We ran r²SCAN, without spin-orbit coupling, at 300 K on MgBeSi2P4 (I-4) and found that its density-of-states mass of the electrons is 0.41 mₑ and its density-of-states mass of the holes is 1.95 mₑ.
We ran DFT-r2SCAN on the Al2BiSe4 (100) surface (P4/nnc, no. 126) and found that its ionization potential is 6.24 eV.
When HfSn15O32 (Fmmm) is calculated with r²SCANh, the volume is 12.0 Å³ per atom.
We ran r²SCAN+rVV10 on RbAg$_6$Te$_2$(001) surface (P4/mmm) and found that its surface energy is 0.37 J/m².
When alpha-hexacelsian (BaAl$_2$Si$_2$O$_8$) is calculated with DFT-r2SCAN (remark: no self-trapped carrier was found), the electron self-trapping energy is 0.00 eV.
We ran DFT-r2SCAN on a neutral N vacancy defect (VN) in Y$_3$GeN$_2$ (C2/m) and found that its change of the net moment by a vacancy is 0.00 μB.
When the (12-32) surface of Ba4CoO6 (R-3c) (no spin) is calculated with r²SCAN+rVV10, the work function is 2.66 eV.
When rock-salt PbSe (Fm-3m) is calculated with DFT-r2SCAN, the density is 8.06 g/cm³, the energy above competing phases is -370 meV/atom and the cohesive energy is 3.35 eV/atom. Experiment gives it a density of 8.269 g/cm³ (clausthalite, X-ray) and a cohesive energy of 523 kJ/mol, or 2.71 eV per atom (heats of formation).
We ran DFT-r2SCAN on monoclinic AlNbO$_4$ and found that its shear modulus is 82 GPa and its Young's modulus is 216 GPa.
We ran DFT-r2SCAN on TcBe$_3$ (P4/mmm) and found that its formation energy is -0.28 eV per atom.
When InGa$_2$P$_3$ (Cc) is calculated with r²SCAN+rVV10, the net magnetic moment is 0.00 μB per atom.
We ran DFT-r2SCAN on a neutral Ni vacancy defect (VNi) in BaSrNi (C2/m) (nickel-rich environment) and found that its formation energy is 0.57 eV.
We ran DFT-HSE06 on La$_{17}$Sc$_6$SbO$_{36}$ (P1) and found that its volume is 16.4 Å³ per atom.
We ran DFT-r2SCAN on Hf$_4$BN$_2$ (R-3m) (face: (1 0 7)) and found that its mean surface energy of the equilibrium shape is 1.758 J/m², its share of the equilibrium shape on its main form of face is 90 %, its flatness of the equilibrium shape is 1, its elongation of the equilibrium shape is 1.09, its sphericity of the equilibrium shape is 0.84 and its formation energy of a 5 nm particle is -1.100 eV per atom.
When substitutional As on the Se site (AsSe) in Tl$_2$Re$_3$Se$_6$ (C2/c) is calculated with the study of a defect (r²SCAN+rVV10, along one configuration coordinate), the defect's Huang-Rhys factor is 14.3 and the room-temperature width of the acceptor's emission band is 0.23 eV.
We ran DFT-r2SCAN on Ti$_{63}$Al (Fmm2) and found that its volume is 17.3 Å³ per atom.